First-principles data

At the HLE17 level, AgZnGaS₃ (Cm) shows an electron effective mass of 0.25 m_e.
At the MACE-MPA-0 (machine-learned potential) level, Ag₄Cd₂SiGeSe₄Te₄ (C2) shows a V/N of 30 Å^3/atom.
At the r2SCAN meta-GGA level, orthorhombic-I HfO2 (Pbca) (+1.5% shear strain between [001] and [010]) shows a harmonic average of the effective mass of holes over crystal directions of 2.131 m_e, an energy relative to the unstrained structure of 1.101 meV per atom and a shear stress of 2.152 GPa.
According to PET-OMAD-S (machine-learned potential), Pd₇Al (I4/mmm) (remark: without LO-TO splitting) has a highest-frequency Γ mode without LO–TO splitting of 255 1/cm.
According to DFT (PBEsol), CdHg₄SeTe₄ (Imm2) has a formation enthalpy of -0.2 eV/atom.
At the PET-OMat-S (machine-learned potential) level, RbCu₂Zn₂As₃ (P4̄m2) shows a formation enthalpy of -0.2 eV/atom.
According to DD-r2SCANH, Ba3HfMn2O9 (P-3m1) (+4.5% shear strain between [0001] and [11-20]) has a calculated VBM–CBM gap of 2.5 eV.
At the r2SCAN meta-GGA level, Ru₂Ni₆Si₃Ge (Pm) (+1% (100) biaxial strain, out-of-plane dimension fixed) shows a DOS near EF (about ±0.4 eV) of 0.599 states/eV per atom, an energy relative to the unstrained structure of 3.663 meV per atom and an average in-plane stress (tensile positive) of 4.925 GPa.
According to r2SCAN meta-GGA, Sn₃Pb (I4̄2d) (remark: doubtful: the k-mesh, or the interpolation on it, may be too coarse) has a DOS near EF (about ±0.2 eV) of 0.498 states/eV per atom.
According to RPA@r2SCAN, Au3BiTe4 (I4/mmm) has a formation enthalpy of 0.0 eV/atom.
At the HSE06 hybrid DFT level, SrAu₂GeO₄ (I222) (-3% axial strain in the [010] direction) shows a calculated Eg^dir of 2.034 eV, an energy relative to the unstrained structure of 6.049 meV per atom and a uniaxial stress (tension positive) of -3.700 GPa.
At the r2SCAN meta-GGA level, CsNiO₂ (Cmcm) (alternating spin-up and spin-down (110) planes) shows a crystal density of 4.257 g/cc and an average nearest-neighbour interatomic distance of 2.102 Å.
According to rVV10, Hf₄NbS₈Te₂ (P3m1) has a calculated VBM–CBM gap of 0.0 eV.
According to PET-OMat-S (machine-learned potential), MnReB₈ (P2/m) (remark: without LO-TO splitting) has a highest-frequency Γ mode without LO–TO splitting of 954 1/cm.
According to r2SCAN meta-GGA, Cu2TlSe2 (I4/mmm) has a V/N of 21 Å^3/atom.
At the DFT (PBEsol) level, a 2D form of zirconium oxide shows an electron affinity (EA) of 3.4 eV.